α-GeSe in Pnma, As on Ge's site; r2SCAN+rVV10; shortest As–Se bond length, q = +1: 2.42 Å; magnitude of the As displacement from its lattice site for defect charge +1: 0.27 Å; shortest As–Se bond length, q = -1: 2.46 Å; magnitude of the As displacement from its lattice site for defect charge -1: 0.89 Å
cristobalite-like germanium diselenide in I4̄2d, #122, As substituting for Ge; r2SCAN+rVV10; shortest As–Se bond length, q = 0: 2.42 Å; magnitude of the As displacement from its lattice site for defect charge 0: 0.20 Å; shortest As–Se bond length, q = -1: 2.45 Å; magnitude of the As displacement from its lattice site for defect charge -1: 0.46 Å
2H-molybdenum diselenide, As substituting for Mo; DD-RSH-CAM; shortest As–Se bond length, q = +1: 2.48 Å; magnitude of the As displacement from its lattice site for defect charge +1: 0.70 Å; shortest As–Se bond length, q = 0: 2.46 Å; magnitude of the As displacement from its lattice site for defect charge 0: 0.61 Å; shortest As–Se bond length, q = -1: 2.49 Å; magnitude of the As displacement from its lattice site for defect charge -1: 0.57 Å